formation of [Ga(N2H5)(OH)(H2O)4]³⁺ from [Ga(H2O)6]³⁺ and N2H4 in water with loss of H2O, ligand, in any protonation state: hydrazine by PBE0-D3(BJ)/SMD//B3LYP-D4 with 12 explicit outer waters (remark: the same calculation in ωB97M-V/SMD missed its lab check; the method's mean absolute error on like measurements is 2.2 log units) -> log K for binding at 25 °C 1.6
the aqueous equilibrium [BiCl3(H2O)3] + Cl⁻ ⇌ [BiCl4(H2O)2]⁻ + H2O by ωB97M-V/SMD//B3LYP-D4 with no outer waters (remark: this method missed its lab check; the method's mean absolute error on like measurements is 8.1 log units) -> log K for binding at 25 °C 6.7, standard Gibbs free energy of reaction at 25 °C -38.4 kJ/mol
formation of [Bi(NH3)(H2O)7]³⁺ from [Bi(H2O)8]³⁺ and NH3 in water with loss of H2O by ωB97M-V/C-PCM//B3LYP-D4 with no outer waters (remark: the same calculation in ωB97M-V/SMD missed its lab check) -> log K for binding at 25 °C 6.4
the aqueous equilibrium [Al(H2O)6]³⁺ + C2F3O2⁻ ⇌ [Al(C2F3O2)(H2O)5]²⁺ + H2O, ligand, in any protonation state: trifluoroacetate by ωB97M-V/SMD//B3LYP-D4 with 12 explicit outer waters plus a DLPNO-CCSD(T) correction found without them (remark: the same calculation in ωB97M-V/SMD missed its lab check; the method's mean absolute error on like measurements is 2.3 log units) -> log K for binding at 25 °C 2.3
reaction [La(H2O)9]³⁺ + H3SiO4⁻ ⇌ [La(H3SiO4)(H2O)7]²⁺ + 2 H2O in aqueous solution, ligand, in any protonation state: silicate by LC-ωPBE-D3(BJ)/SMD//B3LYP-D4 with no outer waters (remark: the same calculation in ωB97M-V/SMD missed its lab check; the method's mean absolute error on like measurements is 8.8 log units) -> log K for binding at 25 °C 9.7
the aqueous equilibrium [Ga(H2O)6]³⁺ + H3SiO4⁻ ⇌ [Ga(H3SiO4)(H2O)5]²⁺ + H2O, ligand, in any protonation state: silicate by LC-ωPBE-D3(BJ)/SMD//B3LYP-D4 with no outer waters (remark: the same calculation in ωB97M-V/SMD missed its lab check; the method's mean absolute error on like measurements is 8.8 log units) -> log K for binding at 25 °C 20.0
aqueous-phase displacement of H2O from the [YF(H2O)7]²⁺ ion by F⁻ to form [YF2(H2O)6]⁺ by ωB97M-V/SMD//B3LYP-D4 with 12 explicit outer waters plus a DLPNO-CCSD(T) correction found without them (remark: the same calculation in ωB97M-V/SMD missed its lab check; the method's mean absolute error on like measurements is 2.3 log units) -> log K for binding at 25 °C 4.6
the aqueous equilibrium [Ce(H2O)8]³⁺ + NH2OH ⇌ [Ce(NH2OH)(H2O)7]³⁺ + H2O, ligand, in any protonation state: hydroxylamine by r²SCAN-D4/SMD//B3LYP-D4 with 12 explicit outer waters (remark: the same calculation in ωB97M-V/SMD missed its lab check; the method's mean absolute error on like measurements is 1.9 log units; Ce's f orbital was held fixed, which can move it by several kJ/mol) -> log K for binding at 25 °C 2.7
the aqueous equilibrium [ZrF4(H2O)4] + F⁻ ⇌ [ZrF5(H2O)]⁻ + 3 H2O by ωB97M-V/C-PCM//B3LYP-D4 with no outer waters (remark: the same calculation in ωB97M-V/SMD missed its lab check) -> log K for binding at 25 °C 22.4
the aqueous equilibrium [TeF5(H2O)]⁻ + F⁻ ⇌ [TeF6]²⁻ + H2O by ωB97M-V/SMD//B3LYP-D4 with 12 explicit outer waters (remark: this method missed its lab check; the method's mean absolute error on like measurements is 1.8 log units) -> log K for binding at 25 °C -3.9, standard Gibbs free energy of reaction at 25 °C 22.4 kJ/mol
the aqueous equilibrium [InF2(H2O)4]⁺ + F⁻ ⇌ [InF3(H2O)4] by r²SCAN-D4/SMD//B3LYP-D4 with no outer waters (remark: the same calculation in ωB97M-V/SMD missed its lab check; the method's mean absolute error on like measurements is 8.8 log units; a structure keeps a stray imaginary mode) -> log K for binding at 25 °C 15.0
the aqueous equilibrium [Al(H2O)6]³⁺ + C2H6O7P2²⁻ ⇌ [Al(C2H6O7P2)(H2O)5]⁺ + H2O, ligand, in any protonation state: 1-hydroxyethane-1,1-diphosphonate by r²SCAN-D4/SMD//B3LYP-D4 with no outer waters (remark: the same calculation in ωB97M-V/SMD missed its lab check; the method's mean absolute error on like measurements is 8.8 log units) -> log K for binding at 25 °C 22.2
[Mg(H2O)6]²⁺ + NO3⁻ = [Mg(NO3)(H2O)5]⁺ + H2O (aqueous), ligand, in any protonation state: nitrate by ωB97M-V/SMD//B3LYP-D4 with 12 explicit outer waters (remark: this method missed its lab check; the method's mean absolute error on like measurements is 1.8 log units) -> log K for binding at 25 °C 0.0, standard Gibbs free energy of reaction at 25 °C 0.2 kJ/mol
formation of [Al(CH4N2O)(H2O)5]³⁺ from [Al(H2O)6]³⁺ and CH4N2O in water with loss of H2O, ligand, in any protonation state: urea by r²SCAN-D4/SMD//B3LYP-D4 with 12 explicit outer waters (remark: the same calculation in ωB97M-V/SMD missed its lab check; the method's mean absolute error on like measurements is 1.9 log units) -> log K for binding at 25 °C 0.6
aqueous equilibrium [Fe(H2O)6]³⁺ + C2H4O7P2⁴⁻ ⇌ [Fe(C2H5O7P2)(OH)(H2O)3]⁻ + 2 H2O, ligand, in any protonation state: 1-hydroxyethane-1,1-diphosphonate by r²SCAN-D4/SMD//B3LYP-D4 with 12 explicit outer waters (remark: the same calculation in ωB97M-V/SMD missed its lab check; the method's mean absolute error on like measurements is 1.9 log units) -> log K for binding at 25 °C 22.8
reaction of [Sn(H2O)5]²⁺ with C2H7NO in water to give [Sn(C2H8NO)(OH)(H2O)3]²⁺ and H2O, ligand, in any protonation state: ethanolamine by ωB97M-V/C-PCM//B3LYP-D4 with no outer waters (remark: the same calculation in ωB97M-V/SMD missed its lab check) -> log K for binding at 25 °C 11.2
ligand substitution [Mn(NH3)(H2O)6]²⁺ + NH3 ⇄ [Mn(NH3)2(H2O)4]²⁺ + 2 H2O in aqueous medium by ωB97M-V/C-PCM//B3LYP-D4 with no outer waters (remark: the same calculation in ωB97M-V/SMD missed its lab check) -> log K for binding at 25 °C 6.8
the aqueous equilibrium [Al(H2O)6]³⁺ + C5H7NO4²⁻ ⇌ [Al(C5H8NO4)(OH)(H2O)4]⁺ + H2O, ligand, in any protonation state: L-glutamate by r²SCAN-D4/SMD//B3LYP-D4 with no outer waters (remark: the same calculation in ωB97M-V/SMD missed its lab check; the method's mean absolute error on like measurements is 8.8 log units) -> log K for binding at 25 °C 29.3
reaction [Ga(H2O)6]³⁺ + CHN4⁻ ⇌ [Ga(CHN4)(H2O)5]²⁺ + H2O in aqueous solution, ligand, in any protonation state: tetrazolate by ωB97M-V/C-PCM//B3LYP-D4 with no outer waters (remark: the same calculation in ωB97M-V/SMD missed its lab check) -> log K for binding at 25 °C 14.5
equilibrium [FeF3(H2O)3](aq) + F⁻(aq) ⇌ [FeF4(H2O)2]⁻(aq) + H2O by r²SCAN-D4/SMD//B3LYP-D4 with 12 explicit outer waters (remark: the same calculation in ωB97M-V/SMD missed its lab check; the method's mean absolute error on like measurements is 1.9 log units) -> log K for binding at 25 °C 1.8
formation of [Ir(NH3)2(H2O)4]³⁺ from [Ir(NH3)(H2O)5]³⁺ and NH3 in water with loss of H2O by r²SCAN-D4/SMD//B3LYP-D4 with no outer waters (remark: the same calculation in ωB97M-V/SMD missed its lab check; the method's mean absolute error on like measurements is 8.8 log units) -> log K for binding at 25 °C 15.3
reaction [Fe(H2O)6]³⁺ + NO2⁻ ⇌ [Fe(NO2)(H2O)5]²⁺ + H2O in aqueous solution, ligand, in any protonation state: nitrite by ωB97M-V/C-PCM//B3LYP-D4 with no outer waters (remark: the same calculation in ωB97M-V/SMD missed its lab check) -> log K for binding at 25 °C 14.6
complexation equilibrium [Zn(H2O)6]²⁺ + C2O4²⁻ ⇌ [Zn(C2O4)(H2O)4] + 2 H2O in water, ligand, in any protonation state: oxalate by r²SCAN-D4/SMD//B3LYP-D4 with 12 explicit outer waters (remark: the same calculation in ωB97M-V/SMD missed its lab check; the method's mean absolute error on like measurements is 1.9 log units) -> log K for binding at 25 °C 6.1
[ScF2(H2O)4]⁺ + F⁻ ⇌ [ScF3(H2O)3] + H2O in water by r²SCAN-D4/SMD//B3LYP-D4 with 12 explicit outer waters (remark: the same calculation in ωB97M-V/SMD missed its lab check; the method's mean absolute error on like measurements is 1.9 log units) -> log K for binding at 25 °C 1.2